DFT results

LDA gives a Zn_Cu center in hexagonal GaCuHf4C2 (space group P-6m2) (on 1 of 4 sublattice sites) an average DOS within approximately ±0.4 eV of the Fermi level of 0.506 states/eV per atom.

r2SCAN gives a N_i^0 center in tetragonal VTiGe (space group I4/mmm) (cell size N_atoms = 30) an average DOS within approximately ±0.4 eV of the Fermi level of 0.497 states/eV per atom.

PBEsol predicts that Sb substituting for Ge in ScZnGe (space group P63/mmc) (1 in 12) has an average DOS within approximately ±0.4 eV of the Fermi level of 0.275 states/eV per atom.

HISS gives a Sc_Ba center in EuGe2-type BaSi2 (11.1% Sc doping) an average DOS within approximately ±0.4 eV of the Fermi level of 0.181 states/eV per atom.

r2SCAN gives Hf7ZrC4S2O2 (space group Pm) an average DOS within approximately ±0.4 eV of the Fermi level of 0.246 states/eV per atom and an energy of mixing ΔE_mix (reference states: Zr4C2SO and Hf4C2SO, both in space group R-3m) of -3.309 meV per atom.

HSE06 predicts that tetragonal Al3NiRhRu (space group P4mm) has an average DOS within approximately ±0.4 eV of the Fermi level of 0.188 states/eV per atom.

mBEEF gives a Vac_V^0 center in tetragonal AuMoV2 (space group P4/mmm) (cell size N_atoms = 32) an average DOS within approximately ±0.4 eV of the Fermi level of 1.055 states/eV per atom.

PBEsol gives an O_i^0 center in hexagonal ZnPd3Pt3 (space group P63/m) (cell size N_atoms = 28) an average DOS within approximately ±0.4 eV of the Fermi level of 1.139 states/eV per atom.

r2SCAN gives a neutral Mg vacancy in Mg2Sc3Ni3 (space group P63/mcm) (32-atom cell) an average DOS within approximately ±0.4 eV of the Fermi level of 0.746 states/eV per atom.

HSE12s gives a Zr_Ta center (8-fold site) in tetragonal MoTa (space group I4/mmm) (on 1 of 16 sublattice sites) an average DOS within approximately ±0.4 eV of the Fermi level of 0.585 states/eV per atom.

HISS gives a H_i^0 center in rhombohedral Al4Rh3 (space group R-3m) (cell size N_atoms = 28) an average DOS within approximately ±0.4 eV of the Fermi level of 0.307 states/eV per atom.

r²SCAN+rVV10 predicts that a H_i^0 center in rhombohedral ZrCrCN (space group R3m) (cell size N_atoms = 28) (remark: not the ground state) has an average DOS within approximately ±0.4 eV of the Fermi level of 0.206 states/eV per atom, an electron spin polarization in an energy window around E_F of 36.99 %, a total magnetization of the cell of 19.22 μB and a maximum atom-resolved spin moment of 2.537 μB.

r²SCAN+rVV10 gives monoclinic Pt3Co8 (space group C2/m) an average DOS within approximately ±0.4 eV of the Fermi level of 0.836 states/eV per atom, an electron spin polarization in an energy window around E_F of -70.28 % and a maximum atom-resolved spin moment of 2.064 μB.

rev-vdW-DF2 gives trigonal Ga2Cu2ScMg (space group P-3m1) an average DOS within approximately ±0.4 eV of the Fermi level of 0.430 states/eV per atom.

SCAN+rVV10 gives W substituting for Sc (8-fold site) in Sc4Pt3Ag (space group R-3m) (1 in 16) an average DOS within approximately ±0.4 eV of the Fermi level of 0.613 states/eV per atom.

r2SCAN predicts that a neutral Si vacancy in Sc2AlSi2 (space group Immm) (40-atom cell) has an average DOS within approximately ±0.4 eV of the Fermi level of 0.439 states/eV per atom.

PBEsol gives Y12In3Al (space group P4/mmm) an average DOS within approximately ±0.4 eV of the Fermi level of 1.152 states/eV per atom.

HSEsol gives an Y_Ca center in orthorhombic CuCa2O3 (space group Immm) (10% Y doping) an average DOS within approximately ±0.4 eV of the Fermi level of 0.119 states/eV per atom.

HSE06 gives tetragonal NpSbSe (space group P4/nmm) an average DOS within approximately ±0.4 eV of the Fermi level of 0.107 states/eV per atom, an electron spin polarization in an energy window around E_F of 56.95 % and a maximum atom-resolved spin moment of 3.685 μB.

HISS predicts that a H_i^0 center in triclinic IrLa6P2Se3 (space group P-1) (cell size N_atoms = 36) has an average DOS within approximately ±0.4 eV of the Fermi level of 0.395 states/eV per atom.

r2SCAN gives a neutral Ba interstitial in Ba2CaAu3Sn4 (space group P-4m2) (30-atom cell) an average DOS within approximately ±0.4 eV of the Fermi level of 0.384 states/eV per atom.

HSE06 gives Fe2Pd3Pt3 (space group Fmmm) (remark: not the ground state) an average DOS within approximately ±0.4 eV of the Fermi level of 0.388 states/eV per atom, an electron spin polarization in an energy window around E_F of -31.96 % and a maximum atom-resolved spin moment of 3.806 μB.

PBEsol predicts that an Al_Ga center in tetragonal Ga2NiFe (space group P4/mmm) (on 1 of 16 sublattice sites) has an average DOS within approximately ±0.4 eV of the Fermi level of 0.558 states/eV per atom.

HSE12 predicts that a V_Cu^0 center (next to 2 Ag, 6 Co and 4 Cu) in monoclinic Cu3Ag2Co3 (space group Cm) (cell size N_atoms = 24) has an average DOS within approximately ±0.4 eV of the Fermi level of 0.240 states/eV per atom.